First-principles data

With r2SCAN on r2SCAN+rVV10 geometries, we obtain for an antipolar Pbca Hf0.5Zr0.5O2 (001) slab in vacuum (6 cation layers) (indexed on a 10.0 × 5.2 × 5.1 Å cell, Hf and Zr in alternate planes, bare, doped with 1 Ti for Hf per 53 Å² cell, dopants in the outermost cation layer) (remark: not checked against measurements) a solution energy relative to rutile TiO2 and monoclinic HfO2 of -0.607 eV per Ti and a Δ(E_vac,near − E_vac,far) on doping (faces near to and far from the dopants) of 0.10 eV. Calculations on a freestanding HfO2 membrane with (111) faces and 6 cation layers, derived from the polar oIII polymorph (Pca2_1) (polar axis c, with 1 × (OH⁻ added on the positive face and H⁺ added on the negative face), doped with 1 Ti for Hf per 45 Å² cell, dopants in the outermost cation layer at the polarization's negative face) with PBEsol on r2SCAN+rVV10 geometries (remark: not checked against measurements) yield a solution energy relative to rutile TiO2 and monoclinic HfO2 of 0.081 eV per Ti.